Relaxed structures from a DFT study of these cases:
- an O vacancy with added H near the interface of amorphous HfO2 on amorphous Al2O3
- an O vacancy near the interface of amorphous HfO2 on amorphous Al2O3

They can include metastable forms and reference structures, such as a clean host or a free molecule. Learned potentials proposed many of the starting structures, and made any amorphous part.

A periodic cell (Al52HHf40O157, charge +2, net moment 1 μB), relaxed in r2SCAN:
250
Lattice="11 0 0 0 11 0 0 0 23.3476" pbc="T T T"
Al 3.317 7.126 0.026
O 0.756 4.488 0.147
Hf 0.058 6.525 0.217
Hf 1.183 9.453 0.334
Hf 4.687 2.267 0.449
O 9.667 3.074 0.5
O 3.753 5.412 0.531
O 2.408 0.124 0.552
O 7.148 7.248 0.622
Hf 8.171 1.831 0.806
Hf 8.087 8.931 1.043
Hf 4.499 9.959 0.997
O 10.074 8.213 1.115
O 1.742 7.559 1.175
O 4.416 7.774 1.354
O 8.588 10.972 1.476
O 7.464 4.941 1.56
O 0.947 1.898 1.651
Hf 5.34 5.775 1.845
O 6.318 9.785 1.764
O 4.391 1.107 2.023
O 5.047 3.721 1.958
O 10.183 5.629 2.009
Hf 0.045 3.727 2.133
O 0.874 9.787 2.358
O 7.038 1.743 2.627
Hf 2.272 0.65 2.728
O 3.431 9.88 2.692
O 1.633 4.349 3.023
Hf 2.869 7.936 3.073
Hf 10.649 8.225 3.123
O 8.437 8.982 3.136
Hf 8.414 5.227 3.289
Hf 7.352 10.854 3.314
O 3.905 6.235 3.377
O 9.503 3.445 3.525
O 6.584 6.415 3.472
Hf 5.186 2.561 3.646
O 1.159 7.06 3.698
O 3.337 1.81 4.073
O 9.39 6.899 4.194
O 7.041 3.976 4.339
O 1.121 0.813 4.392
O 8.871 0.532 4.506
O 4.42 4.166 4.582
Hf 2.505 5.101 4.593
Hf 7.415 7.922 4.689
O 6.301 9.718 4.675
Hf 8.302 2.492 5.04
O 3.09 8.401 4.994
O 10.743 9.077 4.952
O 6.346 1.583 5.156
Hf 10.659 0.025 5.452
Hf 5.67 5.524 5.5
O 1.739 3.467 5.565
O 7.686 6.057 5.754
O 5.651 7.526 5.757
O 4.06 0.189 5.948
Hf 2.481 1.54 5.997
Hf 4.548 9.225 5.964
O 1.284 6.033 6.1
Hf 10.491 7.147 6.084
O 10.189 2.028 6.245
O 10.01 5.041 6.237
O 8.51 8.612 6.178
O 3.774 5.61 6.609
O 4.092 2.707 6.776
O 1.299 10.953 6.788
O 8.082 3.198 6.905
Hf 5.49 1.21 7.119
Hf 0.574 4.022 7.091
O 6.17 4.943 7.413
Hf 8.297 5.137 7.436
O 0.828 8.197 7.361
O 9.788 10.636 7.376
O 7.565 0.835 7.48
Hf 7.822 9.845 7.513
O 5.785 10.044 7.577
Hf 2.437 6.916 7.693
O 9.491 6.936 7.823
O 3.68 8.588 7.836
O 1.569 2.313 7.881
Hf 9.271 1.757 8.071
Hf 4.476 4.154 8.166
O 1.638 5.109 8.414
Hf 0.53 9.954 8.367
O 3.862 0.65 8.483
O 10.071 3.639 8.604
O 5.669 2.575 8.709
O 4.084 5.918 9.322
O 8.382 9.31 9.292
Hf 4.363 9.862 9.34
O 10.693 0.797 9.44
O 8.285 5.559 9.528
Hf 2.421 1.563 9.563
O 2.073 10.292 9.692
O 3.13 3.475 9.769
O 1.922 7.157 9.831
Hf 9.286 7.437 9.78
O 8.099 2.384 9.895
O 10.89 8.707 9.919
O 5.876 8.476 9.989
O 6.053 0.017 10.141
Hf 9.128 3.951 10.445
Hf 2.277 5.201 10.387
Hf 5.977 2.076 10.648
Hf 4.742 7.081 10.839
H 10.769 6.017 10.878
O 4.041 1.306 11.033
O 0.253 5.022 10.99
O 3.619 8.79 11.042
Hf 7.335 9.769 11.019
O 5.662 4.015 11.061
Hf 1.512 8.669 11.248
Hf 10.53 0.799 11.426
O 8.271 7.92 11.416
O 1.561 1.373 11.515
O 8.49 0.317 11.712
O 10.285 2.834 11.819
O 3.28 6.081 11.955
O 0.147 10.019 12.117
O 8.296 4.683 12.167
O 6.152 6.548 12.184
Al 6.529 4.814 12.296
Al 3.032 0.791 12.367
Al 0.152 4.197 12.602
O 6.654 1.994 12.664
O 1.11 7.332 12.879
Al 7.411 7.58 12.967
O 6.774 9.286 12.952
O 2.317 10.307 13.139
O 1.733 3.938 13.209
Al 8.26 1.252 13.32
O 4.33 0.625 13.606
Al 2.756 6.56 13.606
O 10.031 0.655 13.672
O 10.311 5.299 13.699
O 8.884 7.367 13.9
Al 0.561 10.51 13.858
O 6.733 4.539 14.031
Al 8.587 4.498 14.017
Al 10.648 7.155 13.997
O 3.603 8.127 14.001
Al 5.754 1.508 14.12
O 8.9 2.753 14.185
Al 3.689 9.958 14.296
O 4.377 5.709 14.479
O 7.147 0.453 14.573
Al 6.832 9.677 14.701
O 6.629 7.478 14.772
O 0.218 9.039 14.809
O 1.016 1.061 14.91
Al 10.4 1.986 14.947
Al 1.643 4.143 14.934
Al 4.864 7.396 15.017
O 1.939 5.921 15.121
Al 5.428 4.497 15.19
O 5.187 9.566 15.341
O 5.333 2.672 15.428
O 0.029 3.621 15.521
Al 8.283 7.319 15.68
O 8.256 9.232 15.705
O 8.561 5.211 15.758
O 3.141 10.771 15.784
Al 2.334 1.303 16.038
O 2.65 3.145 15.956
O 10.218 7.029 15.974
O 9.656 1.175 16.333
Al 10.353 5.105 16.42
Al 0.199 8.455 16.471
Al 9.102 10.476 16.569
O 4.275 7.257 16.678
O 5.895 4.916 16.883
Al 2.413 6.302 16.873
Al 4.396 10.26 17.008
Al 5.623 2.31 17.213
O 1.695 7.922 17.217
Al 7.692 4.803 17.326
O 0.825 5.481 17.339
O 7.325 2.917 17.372
O 7.472 7.07 17.376
O 5.431 0.626 17.537
O 10.454 9.761 17.462
Al 8.624 1.786 17.612
O 2.589 1.527 17.739
Al 5.69 7.541 17.732
O 8.03 0.116 17.787
Al 2.658 3.348 17.806
O 9.64 4.422 17.941
O 3.263 5.131 17.937
O 5.553 9.243 17.959
O 3.018 10.067 18.212
O 4.508 3.122 18.408
Al 4.984 4.941 18.483
Al 2.172 8.673 18.73
Al 6.725 10.358 18.684
O 1.222 3.502 18.909
Al 0.245 5.01 19.01
O 7.656 5.161 19.093
O 5.401 6.575 19.145
O 9.237 2.118 19.186
Al 10.729 10.391 19.184
Al 2.742 0.498 19.26
Al 8.021 7.026 19.253
O 7.597 8.911 19.436
O 0.901 0.631 19.501
O 9.737 6.988 19.458
Al 8.853 3.9 19.619
O 0.688 9.002 19.631
O 1.145 6.264 19.937
O 3.09 7.913 19.976
O 6.709 0.457 20.152
Al 1.02 2.289 20.181
O 2.781 1.99 20.277
O 5.366 4.441 20.28
O 9.485 10.788 20.347
Al 4 3.21 20.425
Al 0.028 7.568 20.433
Al 8.297 1.299 20.531
O 10.327 4.275 20.538
O 3.802 10.636 20.56
Al 2.709 6.296 20.788
O 7.864 3.067 20.87
Al 5.77 6.11 20.978
O 7.299 7.024 20.991
O 2.983 4.516 21.126
Al 7.271 8.767 21.165
Al 4.013 8.875 21.174
Al 5.295 0.312 21.298
O 5.08 2.25 21.455
O 5.685 9.382 21.564
Al 6.406 3.491 21.666
O 4.351 6.948 21.726
O 0.48 2.396 21.884
O 0.111 8.084 22.148
Al 9.579 10.633 22.097
O 8.524 1.022 22.302
Al 10.39 3.858 22.338
O 6.42 5.11 22.399
O 1.948 6.327 22.425
O 8.423 9.321 22.4
O 9.453 5.528 22.708
O 3.131 8.939 22.802
Al 2.504 4.532 22.901
O 0.109 10.941 22.867
O 5.158 0.38 23.066
O 2.818 2.764 23.227
Al 1.335 1.514 23.265
O 6.624 2.718 23.312
Al 7.793 5.729 23.324

A periodic cell (Al52HHf40O157, charge +1), relaxed in r2SCAN:
250
Lattice="11 0 0 0 11 0 0 0 23.3476" pbc="T T T"
Al 3.34 7.178 0.048
O 0.784 4.529 0.137
Hf 0.067 6.569 0.242
Hf 1.238 9.525 0.34
Hf 4.744 2.294 0.447
O 2.461 0.186 0.524
O 9.702 3.09 0.497
O 3.786 5.478 0.558
O 7.079 7.29 0.605
Hf 8.204 1.846 0.812
Hf 4.538 10.004 1.03
Hf 8.052 8.959 1.118
O 1.733 7.626 1.2
O 9.988 8.187 1.156
O 4.435 7.843 1.371
O 7.489 5.004 1.511
O 8.575 10.974 1.482
O 1.018 1.952 1.654
O 5.093 3.776 1.95
Hf 5.384 5.862 1.872
O 4.439 1.147 2.017
O 10.225 5.648 1.993
O 6.292 9.815 1.972
Hf 0.113 3.773 2.127
O 0.837 9.868 2.323
O 7.08 1.782 2.613
Hf 2.378 0.765 2.748
O 3.396 9.941 2.667
O 1.678 4.418 3.04
Hf 2.884 7.995 3.119
Hf 10.666 8.33 3.125
Hf 8.454 5.267 3.218
O 8.456 9.038 3.197
O 3.921 6.293 3.365
Hf 7.403 10.925 3.439
O 9.565 3.484 3.467
O 6.667 6.493 3.477
Hf 5.296 2.658 3.649
O 1.161 7.168 3.748
O 3.483 1.881 4.116
O 9.402 6.912 4.176
O 7.132 4.031 4.314
O 9.02 0.667 4.401
O 1.258 0.911 4.394
O 4.533 4.246 4.642
Hf 2.602 5.131 4.624
Hf 7.521 7.922 4.769
O 10.743 9.186 4.926
Hf 8.403 2.589 5.005
O 3.136 8.54 4.996
O 6.466 1.588 5.095
O 6.808 9.867 5.162
Hf 10.765 0.123 5.382
O 1.901 3.469 5.561
Hf 5.656 5.587 5.71
O 5.702 7.654 5.748
O 4.202 0.183 5.88
O 7.659 6.11 5.911
Hf 10.48 7.095 6.049
Hf 2.64 1.584 6.106
O 9.968 4.983 6.081
O 1.27 5.956 6.082
O 10.27 2.117 6.186
Hf 4.482 9.201 6.226
O 8.73 8.419 6.304
O 3.779 5.923 6.478
O 1.374 10.995 6.728
O 8.073 3.176 6.899
O 4.266 2.792 6.963
Hf 0.595 4.034 6.979
Hf 5.582 1.182 7.081
O 0.867 8.171 7.253
Hf 7.801 9.849 7.308
O 9.821 10.678 7.304
O 7.646 0.834 7.465
Hf 8.374 5.09 7.476
O 6.168 4.936 7.588
Hf 2.42 6.866 7.695
O 5.775 10.113 7.726
O 1.541 2.351 7.814
O 9.733 6.728 7.897
Hf 9.368 1.767 7.996
O 3.594 8.605 7.963
Hf 0.562 9.902 8.208
O 3.674 0.681 8.32
O 1.654 5.054 8.377
O 10.073 3.729 8.479
Hf 4.764 3.921 8.663
O 5.862 2.279 8.822
O 8.188 9.178 9.154
O 10.806 0.916 9.4
O 4.065 5.839 9.405
Hf 2.195 1.474 9.534
O 8.345 5.556 9.559
Hf 4.197 10.088 9.56
O 1.934 10.268 9.618
O 8.386 2.382 9.837
O 1.819 7.108 9.801
Hf 9.289 7.479 9.757
O 10.732 8.899 9.784
O 3.07 3.334 9.886
O 6.025 0.072 10.238
O 5.65 8.601 10.173
Hf 2.167 5.112 10.346
Hf 9.367 4.06 10.428
Hf 6.607 1.924 10.659
O 5.764 3.863 10.769
O 3.719 0.687 10.854
O 0.303 4.688 10.941
Hf 4.475 7.144 10.88
Hf 7.237 9.655 10.966
O 3.311 8.792 11.129
H 10.561 7.061 11.16
Hf 1.204 8.517 11.222
Hf 10.434 0.765 11.389
O 8.135 7.837 11.352
O 8.284 0.431 11.649
O 1.412 1.371 11.59
O 10.139 2.721 11.92
O 3.082 6.057 11.989
O 8.217 4.573 12.059
Al 6.459 4.74 12.126
O 5.992 6.468 12.074
O 0.003 9.993 12.165
Al 2.866 0.642 12.352
Al 0.224 3.972 12.566
O 6.59 2.118 12.717
Al 7.264 7.483 12.915
O 6.743 9.227 12.932
O 1.012 7.379 13.1
O 1.764 3.821 13.27
O 2.153 10.309 13.307
Al 8.206 1.301 13.362
O 4.255 0.598 13.524
O 9.946 0.717 13.641
O 10.265 5.097 13.559
Al 2.671 6.569 13.668
O 8.758 7.149 13.804
Al 8.506 4.479 13.933
O 6.665 4.595 13.918
Al 10.491 6.834 13.855
Al 0.445 10.628 13.913
O 3.531 8.132 14.039
Al 5.651 1.496 14.091
O 8.793 2.765 14.289
Al 3.609 9.965 14.329
O 7.055 0.441 14.507
O 4.315 5.729 14.487
O 6.549 7.423 14.734
Al 6.792 9.668 14.674
O 0.991 1.212 14.869
Al 10.351 2.042 14.965
Al 1.645 4.094 14.967
Al 4.803 7.409 15.04
Al 5.406 4.522 15.134
O 1.911 5.858 15.176
O 10.866 9.624 15.227
O 5.144 9.552 15.333
O 5.294 2.701 15.372
O 0.008 3.662 15.551
Al 8.208 7.28 15.613
O 8.216 9.166 15.623
O 8.541 5.229 15.726
O 10.282 7.032 15.769
O 3.134 10.826 15.809
O 2.648 3.152 16.02
Al 2.28 1.329 16.058
O 9.713 1.134 16.327
Al 10.335 5.104 16.434
Al 9.308 10.355 16.397
Al 0.156 8.451 16.5
O 4.274 7.257 16.714
O 5.887 4.878 16.854
Al 2.36 6.292 16.907
Al 4.407 10.294 17.016
Al 5.604 2.344 17.161
O 1.693 7.952 17.192
O 7.333 2.87 17.326
Al 7.692 4.748 17.298
O 0.739 5.576 17.407
O 7.475 7.066 17.357
O 5.416 0.67 17.462
Al 8.582 1.655 17.557
O 10.351 9.597 17.646
O 8.062 10.979 17.633
Al 5.704 7.557 17.736
O 2.513 1.525 17.771
Al 2.643 3.34 17.853
O 9.598 4.4 17.918
O 3.23 5.144 17.972
O 5.576 9.264 17.962
O 3.033 10.076 18.229
O 4.492 3.128 18.391
Al 4.972 4.946 18.464
Al 2.178 8.681 18.728
Al 6.839 10.283 18.659
O 1.186 3.54 18.924
O 9.199 2.044 19.133
Al 0.189 5.06 19.062
O 7.642 5.13 19.071
O 5.427 6.573 19.14
Al 8.046 6.979 19.249
Al 10.717 10.353 19.24
Al 2.726 0.501 19.281
O 9.776 6.901 19.474
O 7.644 8.848 19.454
O 0.882 0.619 19.552
Al 8.833 3.832 19.567
O 0.732 8.994 19.697
O 1.148 6.255 20.007
O 3.116 7.909 19.957
O 6.737 0.417 20.105
Al 1.006 2.304 20.18
O 2.774 2.018 20.27
O 5.364 4.438 20.263
Al 4.003 3.221 20.444
O 9.473 10.75 20.396
Al 8.304 1.265 20.526
O 10.278 4.237 20.531
Al 0.036 7.567 20.47
O 3.803 10.655 20.582
O 7.847 3.024 20.824
Al 2.731 6.316 20.809
Al 5.774 6.106 20.964
O 7.333 6.992 21.015
O 3.009 4.542 21.156
Al 7.296 8.74 21.188
Al 4.027 8.883 21.167
Al 5.331 0.296 21.286
O 5.095 2.242 21.451
O 5.707 9.38 21.527
Al 6.424 3.487 21.645
O 4.375 6.971 21.724
O 0.516 2.432 21.896
O 0.088 8.121 22.177
Al 9.573 10.623 22.151
O 8.527 1.026 22.308
Al 10.404 3.888 22.344
O 6.425 5.103 22.37
O 1.98 6.383 22.451
O 8.397 9.324 22.456
O 9.469 5.567 22.702
O 3.166 8.972 22.805
Al 2.544 4.585 22.928
O 0.115 10.972 22.886
O 5.252 0.38 23.074
O 2.875 2.817 23.242
Al 1.384 1.569 23.267
O 6.668 2.741 23.3
Al 7.783 5.798 23.262

A periodic cell (Al52HHf40O157, charge +3), relaxed in r2SCAN:
250
Lattice="11 0 0 0 11 0 0 0 23.3476" pbc="T T T"
Al 3.299 7.155 0.04
O 0.745 4.515 0.157
Hf 0.043 6.552 0.226
Hf 1.175 9.479 0.34
Hf 4.678 2.285 0.458
O 9.662 3.096 0.507
O 3.74 5.444 0.543
O 2.402 0.147 0.576
O 7.125 7.27 0.63
Hf 8.167 1.854 0.813
Hf 8.065 8.955 1.047
Hf 4.484 9.982 1.022
O 10.056 8.24 1.122
O 1.729 7.586 1.19
O 4.399 7.81 1.367
O 8.579 10.995 1.489
O 7.45 4.968 1.566
O 0.94 1.921 1.67
O 6.308 9.814 1.782
Hf 5.33 5.81 1.85
O 4.391 1.131 2.042
O 5.04 3.748 1.962
O 10.163 5.647 2.013
Hf 0.036 3.752 2.134
O 0.862 9.822 2.368
O 7.046 1.776 2.646
Hf 2.268 0.68 2.748
O 3.423 9.907 2.733
O 1.628 4.391 3.012
Hf 2.84 7.971 3.102
Hf 10.617 8.295 3.126
O 8.432 9.013 3.146
Hf 8.414 5.258 3.282
Hf 7.355 10.884 3.323
O 3.882 6.272 3.376
O 9.501 3.471 3.533
O 6.576 6.439 3.489
Hf 5.185 2.591 3.644
O 1.114 7.121 3.717
O 3.329 1.86 4.081
O 9.378 6.936 4.205
O 1.135 0.812 4.432
O 7.051 4.014 4.363
O 8.878 0.554 4.529
O 4.431 4.205 4.582
Hf 2.519 5.113 4.576
Hf 7.406 7.95 4.698
O 6.291 9.748 4.679
Hf 8.306 2.523 5.042
O 3.08 8.392 5.048
O 10.738 9.116 4.982
O 6.35 1.62 5.163
Hf 10.66 0.058 5.488
Hf 5.675 5.548 5.525
O 1.74 3.489 5.553
O 7.68 6.109 5.786
O 5.644 7.555 5.776
O 4.072 0.227 5.931
Hf 2.499 1.579 6.017
Hf 4.552 9.264 5.967
O 1.312 6.061 6.08
Hf 10.544 7.174 6.054
O 10.016 5.075 6.215
O 8.495 8.675 6.181
O 10.21 2.053 6.259
O 3.79 5.625 6.633
O 4.107 2.756 6.784
O 1.312 10.987 6.844
O 8.107 3.232 6.915
Hf 5.497 1.248 7.1
Hf 0.58 4.071 7.063
O 6.184 4.956 7.441
Hf 8.314 5.178 7.426
O 0.857 8.226 7.377
O 7.586 0.871 7.467
Hf 7.817 9.879 7.516
O 9.808 10.661 7.46
O 5.785 10.092 7.581
Hf 2.502 6.971 7.668
O 9.534 6.97 7.812
O 1.591 2.385 7.877
O 3.688 8.668 7.872
Hf 9.29 1.791 8.073
Hf 4.496 4.186 8.212
O 3.816 0.697 8.447
O 1.572 5.224 8.402
Hf 0.578 9.968 8.387
O 10.092 3.674 8.593
O 5.664 2.579 8.72
O 4.081 5.947 9.304
O 8.376 9.19 9.265
Hf 4.381 9.954 9.375
O 10.794 0.872 9.479
O 8.329 5.61 9.533
Hf 2.4 1.623 9.56
O 3.047 3.539 9.836
Hf 9.348 7.476 9.759
O 2.069 10.359 9.773
O 8.135 2.401 9.892
O 2.051 7.277 9.851
O 5.865 8.499 10.029
O 10.944 8.643 9.983
O 6.154 0.027 10.081
Hf 9.164 4.006 10.41
Hf 2.112 5.301 10.352
Hf 6.055 2.068 10.627
Hf 4.673 7.111 10.836
O 4.079 1.202 10.959
O 5.73 4.007 11.026
O 0.133 5.146 10.951
Hf 7.352 9.731 11.015
O 3.659 8.887 11.114
Hf 1.572 8.745 11.321
O 8.347 7.898 11.429
Hf 10.527 0.862 11.45
O 8.513 0.319 11.69
O 1.628 1.516 11.682
O 10.275 2.881 11.825
O 3.219 6.048 11.969
O 6.141 6.567 12.144
O 0.163 10.086 12.115
O 8.353 4.74 12.188
Al 3.099 0.691 12.312
Al 6.562 4.845 12.26
Al 10.982 4.365 12.522
O 6.652 1.984 12.661
H 1.73 2.912 12.757
O 1.103 7.378 12.893
O 6.8 9.285 12.94
Al 7.421 7.569 12.961
O 2.32 10.269 13.128
O 1.552 3.787 13.205
Al 8.247 1.25 13.318
O 4.349 0.596 13.587
Al 2.776 6.597 13.61
O 10.008 0.667 13.683
O 10.348 5.348 13.8
O 8.887 7.388 13.916
Al 0.55 10.535 13.87
O 6.722 4.559 14.003
Al 10.652 7.231 14.042
O 3.61 8.139 14.006
Al 5.753 1.508 14.121
Al 8.559 4.511 14.051
O 8.876 2.765 14.181
Al 3.697 9.955 14.305
O 4.376 5.735 14.479
O 7.14 0.45 14.569
Al 6.833 9.675 14.697
O 6.63 7.486 14.759
O 0.208 9.05 14.819
O 0.998 1.076 14.905
Al 10.357 1.989 14.96
Al 1.547 4.141 15.015
Al 4.873 7.416 15.029
O 1.93 5.886 15.065
Al 5.426 4.514 15.179
O 5.188 9.558 15.344
O 5.322 2.688 15.409
O 10.964 3.608 15.566
Al 8.269 7.34 15.696
O 8.244 9.243 15.718
O 8.535 5.232 15.77
O 3.133 10.779 15.774
O 2.621 3.14 15.935
Al 2.314 1.3 16.045
O 10.195 7.061 16.011
O 9.626 1.18 16.342
Al 10.316 5.137 16.434
Al 0.183 8.481 16.5
Al 9.075 10.487 16.593
O 4.259 7.271 16.68
O 5.88 4.931 16.875
Al 2.42 6.311 16.858
Al 4.382 10.277 17.018
Al 5.613 2.328 17.204
O 1.688 7.926 17.21
Al 7.666 4.826 17.341
O 0.835 5.471 17.294
O 7.315 2.938 17.362
O 7.447 7.084 17.383
O 5.416 0.644 17.517
O 10.442 9.79 17.473
Al 8.6 1.798 17.624
O 2.579 1.536 17.737
O 8.005 0.131 17.805
Al 2.658 3.352 17.811
Al 5.667 7.558 17.75
O 3.257 5.134 17.916
O 9.636 4.469 17.961
O 5.532 9.261 17.972
O 2.997 10.083 18.208
O 4.501 3.134 18.397
Al 4.971 4.948 18.486
Al 2.163 8.681 18.731
Al 6.709 10.369 18.706
O 1.218 3.516 18.903
Al 0.246 5.021 19.001
O 7.637 5.176 19.103
O 9.218 2.145 19.191
O 5.377 6.583 19.151
Al 10.723 10.413 19.2
Al 2.73 0.513 19.269
Al 8.007 7.043 19.266
O 7.579 8.924 19.446
O 0.892 0.654 19.511
O 9.722 7.014 19.462
Al 8.846 3.927 19.634
O 0.678 9.016 19.627
O 1.14 6.287 19.918
O 3.082 7.932 19.98
O 6.694 0.481 20.161
Al 1.012 2.314 20.191
O 2.774 2.013 20.273
O 5.351 4.452 20.284
Al 3.986 3.231 20.45
Al 0.016 7.584 20.436
O 9.473 10.81 20.354
Al 8.285 1.321 20.542
O 10.331 4.293 20.542
O 3.791 10.655 20.561
Al 2.695 6.32 20.798
O 7.862 3.092 20.888
Al 5.749 6.124 20.988
O 7.281 7.038 20.999
O 2.967 4.539 21.137
Al 7.256 8.781 21.177
Al 4 8.895 21.184
Al 5.282 0.328 21.311
O 5.067 2.269 21.474
O 5.673 9.403 21.568
Al 6.398 3.507 21.679
O 4.336 6.971 21.736
O 0.477 2.418 21.896
Al 9.57 10.652 22.106
O 0.098 8.107 22.151
O 8.515 1.04 22.312
Al 10.384 3.881 22.344
O 6.401 5.127 22.407
O 1.931 6.354 22.432
O 8.409 9.341 22.408
O 9.441 5.552 22.712
O 3.115 8.966 22.809
Al 2.493 4.558 22.915
O 0.101 10.965 22.875
O 5.14 0.394 23.079
O 2.809 2.788 23.24
Al 1.327 1.537 23.28
O 6.616 2.735 23.325
Al 7.778 5.753 23.325
